DFT results

formula; symmetry; case; method; remark; result
Si(NH2)(OH)2-N(SiH3)2 in water; -; dash indicates the target bond, before onset of attack; ωB97M-V/SMD//B3LYP-D4; -; "Wiberg bond index (WBI) for the Si-N bond to the departing group 0.73; charge of the central Si in Knizia's intrinsic atomic orbital scheme 1.84 e; IAO charge on the leaving N -1.34 e; highest occupied molecular orbital (HOMO) energy -9.826 eV; lowest unoccupied molecular orbital (LUMO) energy (state may be diffuse) 0.737 eV"
amorphous TiO2 with 4.1 OH per nm²; -; reaction Ru(C6H6)(chd) → Ru(C6H6)* + chd (Ru(C6H6)(chd) = (benzene)(1,3-cyclohexadiene)ruthenium), 1.46 nm² cell, gas at 10 Pa; transition-state theory on HSE06-D3(BJ)//r2SCAN+rVV10; "r2SCAN+rVV10 missed its lab check on sticking probabilities; a higher saddle may lie on the way; a lower path may exist; an upper limit; its electronic state is in doubt; one patch of a glass that a learned potential made; with estimated vibrations"; base-10 logarithm of the unimolecular rate constant from the adsorbed state in s⁻¹ at 250 °C -2.0
AlMe2Cl adsorbed on 4H-SiC(000-1), with one H on each top C atom; -; not dissociated, surface concentration 1.02E14 cm-2; CCSD(T)-corrected RPA+rSE//r2SCAN+rVV10; "not checked against measurements; the cluster correction is less sure than usual; counts from the monomer, though the vapour can be largely dimers"; ΔE_ads (negative means binding) -0.38 eV
cubic molybdenum; Im-3m, cubic; complex of two titanium atoms replacing two molybdenum atoms, 108-site supercell, pair separation 3.14 Å, lattice-site separation 3.15 Å, 4 common host neighbors; RPBE on rescaled r2SCAN geometries; the same calculation in r2SCAN missed its lab check on indium's pairs in Cu and Ag; binding energy (positive for attraction) -0.094 eV